Calculated properties

- Co4B3 (C2/c), at 7.5 GPa: DFT (PBEsol) first-shell Co bond distance (max.) 2.226 Å, (V − V_0)/V_0 -2.464 %
- Co₂FePt (Cm), [001] axis strained uniaxially by +1.5%: DFT (PBE) first-shell Co bond distance (max.) 2.771 Å, strain averaged over the two transverse directions -0.368 %